DFT results

ordered Hf0.5Zr0.5O2 in No. 7, complex formed by oxygen-site nitrogen and hafnium-site strontium (N(O)–Sr(Hf)), polar orthorhombic phase, Hf and Zr in alternate (001) planes, charge +2, spin 1/2, on the O site with 2 Hf and 1 Zr at a mean 2.11 Å, about C1 symmetry, nucleus: O with 2 Zr at 2.03 to 2.17 Å and 1 Hf at 2.14 Å, 2.59 Å from the atom with the most spin by r2SCAN on HSE06 geometries (remark: in a test radical the isotropic part was over 25% off the all-electron value) -> isotropic ¹⁷O hyperfine coupling a -2.33 MHz, axial ¹⁷O hyperfine coupling b (A∥ = a + 2b) -2.00 MHz
S diffusion along the Σ11 (113)[1-10] symmetric tilt grain boundary in fcc Au by r2SCAN (remark: this method missed its lab check) -> activation energy including any defect formation (along [1-10]) 0.60 eV, activation energy including any defect formation (along [33-2]) 0.69 eV, activation energy in the easiest direction minus the bulk's 0.02 eV, activation energy in the easiest direction minus the bulk's, plus the segregation energy -0.28 eV
bare Mo(110) surface, one impact of a neutral 50 eV Ar atom, θ = 0°, trajectory passing 1.56 Å from one outermost Mo and 1.68 Å from a second outermost Mo, substrate at 0 K by r2SCAN molecular dynamics (remark: not checked against measurements; a longer run might end differently; one trajectory, not a mean) -> number of the slab's bonds left broken 0.00
amorphous Ga-Zn oxide (Ga:Zn = 5:1), O atom (neighbours Ga at 1.82 Å (which has 4 O), Ga at 1.84 Å (4 O), Zn at 2.00 Å (3 O)), defect-free, quenched sample 6, 1 eV broadening, energy scale calibrated to ZnO's measured peak by r2SCAN with a full core hole (remark: not checked against measurements; a learned potential made the glass) -> peak cross-section of the O K-edge absorption (1st of 4 peaks) 1.33 Mb, peak cross-section of the O K-edge absorption (2nd of 4 peaks) 1.04 Mb, peak cross-section of the O K-edge absorption (3rd of 4 peaks) 0.50 Mb, peak cross-section of the O K-edge absorption (4th of 4 peaks) 0.31 Mb